{"compound": "FeCO3", "space_group": "C2/c", "method": "PBEsol+U+V (U and V by linear response)", "PBEsol+U+V max. site moment [Bohr magnetons]": 3.49}
{"compound": "BLi7Si2", "space_group": "R-3m", "method": "PBE", "net magnetization [μB per atom]": 0.00}
{"compound": "As3Rb2", "space_group": "Fmmm", "method": "r2SCAN", "average volume per atom [Å³/atom]": 35.8}
{"compound": "Nb2SeTi6", "space_group": "P-62m", "method": "r2SCAN", "ΔHf [eV per atom]": -0.16}
{"compound": "CoSbSe", "space_group": "P2_13", "system": "nonmagnetic calculation", "method": "r2SCAN", "ρ_calc [g/cm3]": 7.96, "cohesive energy Ec [eV per atom]": 3.54, "experiment": "CoSbSe (marcasite type, Pnnm): density 7.68 g/cm³ (298 K, X-ray density)"}
{"compound": "FeHg2O6W", "space_group": "C2/m", "method": "r2SCAN+U", "net magnetization [μB per atom]": 0.00}
{"compound": "Mn3S4", "space_group": "I4_1/amd", "method": "r2SCAN", "ΔHf [eV per atom]": -0.95}
{"compound": "SrIr2ZnIn2", "space_group": "P6/mmm", "method": "r2SCAN", "ΔHf [eV per atom]": -0.33}
{"compound": "CeF2O", "space_group": "P2_1/c", "method": "r2SCAN", "ρ_calc [g/cm3]": 6.30, "energy above the lowest-energy combination of other phases [meV atom⁻¹]": 17, "cohesive energy Ec [eV per atom]": 6.02}
{"compound": "kagome Fe3Sn2", "space_group": "R-3m", "method": "PBE", "average volume per atom [Å³/atom]": 16.2}
{"compound": "Ru2S4Zr", "space_group": "Fd-3m", "method": "PBE", "average volume per atom [Å³/atom]": 18.9}
{"compound": "Al9Ni4Pt5", "space_group": "P-3m1", "method": "PBE", "net magnetization [μB per atom]": 0.00}
{"compound": "MnO3Ru", "space_group": "Pnma", "method": "r2SCAN+U", "highest magnetic moment on any atom [Bohr magnetons]": 4.08, "net magnetization [T]": 0.67, "Fermi-level spin polarization magnitude [%]": 100, "lowest energy among non-FM spin configurations, referenced to FM [meV per magnetic atom]": 37.1}
{"compound": "CrO3V", "space_group": "P-1", "method": "r2SCAN+U", "net magnetization [μB per atom]": 0.00}
{"compound": "CuGe4P3", "space_group": "Pc", "method": "HSE06", "calculated bandgap [eV]": 0.59}
{"compound": "Zr5Sb3", "space_group": "P63/mcm", "system": "compare: elements", "method": "PBE", "DFT-PBE atomic volume [Å³/atom]": 22.64, "PBE formation energy [eV per atom]": -0.677, "max. atomic moment μ_max (PBE) [Bohr magnetons]": 0.00}
{"compound": "AuBr4Cu", "space_group": "P1", "method": "r2SCAN+D4", "ρ_calc [g/cm3]": 5.67, "energy above the lowest-energy combination of other phases [meV atom⁻¹]": 19}
{"compound": "Ho3Al2", "space_group": "P42/mnm", "method": "PBE", "shear modulus G [GPa]": 34.5, "E [GPa]": 87}
{"compound": "FeMoO4Cl", "space_group": "P4/nmm", "method": "r2SCAN+U", "net magnetization [μB per atom]": 0.00}
{"compound": "KPtSb", "space_group": "P213", "method": "r2SCAN", "ΔHf [eV per atom]": -0.59}
{"compound": "Rh2Sb2Sr", "space_group": "P3_221", "method": "PBEsol", "ΔHf [eV per atom]": -0.58}
{"compound": "CuMn3NaSe4", "space_group": "Pmn2_1", "method": "r2SCAN", "average volume per atom [Å³/atom]": 23.8}
{"compound": "AgBaSn", "space_group": "P-6m2", "method": "r2SCAN", "net magnetization [μB per atom]": 0.00}
{"compound": "LBO (lithium triborate)", "method": "r2SCAN+rVV10", "ΔHf [eV per atom]": -2.62, "experiment": "formation enthalpy -1113.7 kcal/mol for Li2B6O10 (polycrystal, 298 K, solution calorimetry)"}